[PET-OMAD-S (machine-learned potential)] Ca2Cu2AsSb in No. 59: energy relative to the P-6m2 order = -10.12 meV/atom
[HISS] CaLaGdCu6 in No. 194 (remark: doubtful: it includes the strain energy of another functional's geometry): energy relative to the P-6m2 order = -2.562 meV/atom